Simulation summary

At the HSE06 hybrid DFT level, YPt2Cu2 [I4/mmm] shows a mean density of states in a window of roughly ±0.2 eV centred on E_F of 0.233 states/eV per atom.
At the BLYP level, Sc2MnFeCGe2 [Cm] shows a mean density of states in a window of roughly ±0.2 eV centred on E_F of 0.700 states/eV per atom, a spin polarisation in the vicinity of the Fermi level of -2.08 % and a maximum spin magnetic moment on a single atom of 0.985 μB.
According to HISS, TiCu3O4 (010) [Cm] (7.3 Å thick film) has a mean density of states in a window of roughly ±0.2 eV centred on E_F of 0.270 states/eV per atom.
According to DFT-LDA, the (001) surface of CrPd2Au6 [C2/m] (12.1 Å film) (remark: not the ground state) has a mean density of states in a window of roughly ±0.2 eV centred on E_F of 0.534 states/eV per atom, a spin polarisation in the vicinity of the Fermi level of 39.73 % and a maximum spin magnetic moment on a single atom of 3.577 μB.
According to BLYP, HfTi2C [Cmmm] has a mean density of states in a window of roughly ±0.2 eV centred on E_F of 0.831 states/eV per atom and an average Fermi velocity of 2.792 10⁵ m/s.
At the DFT (PBEsol) level, the (11-20) surface of Co2Cu3Al2 [R3m] (5.2 Å film) shows a mean density of states in a window of roughly ±0.2 eV centred on E_F of 0.842 states/eV per atom and a maximum spin magnetic moment on a single atom of 1.841 μB.
According to HSE06 hybrid DFT, a film, in (110) orientation, of TaCuZn2 (thickness ≈ 8 Å) has a mean density of states in a window of roughly ±0.2 eV centred on E_F of 0.275 states/eV per atom.
According to r2SCAN meta-GGA, ZrNbRuC (11-20) [P-6m2] (4.7 Å thick film) has a mean density of states in a window of roughly ±0.2 eV centred on E_F of 0.728 states/eV per atom.
At the r2SCAN+rVV10 level, Mn4GeS8 (001) [F-43m] (13.9 Å thick film) shows a mean density of states in a window of roughly ±0.2 eV centred on E_F of 0.402 states/eV per atom, a spin polarisation in the vicinity of the Fermi level of 80.81 % and a maximum spin magnetic moment on a single atom of 3.892 μB.
According to r2SCAN meta-GGA, Cu2In2Sb (110) [C2/m] (10.5 Å thick film) has a mean density of states in a window of roughly ±0.2 eV centred on E_F of 0.294 states/eV per atom.
At the DFT (PBEsol) level, HfNbAu (100) [P4/nmm] (5.1 Å thick film) shows a mean density of states in a window of roughly ±0.2 eV centred on E_F of 1.024 states/eV per atom.
According to HSE06 hybrid DFT, the (010) surface of Zr2CoSi2 [C2/m] (5.8 Å film) has a mean density of states in a window of roughly ±0.2 eV centred on E_F of 0.533 states/eV per atom.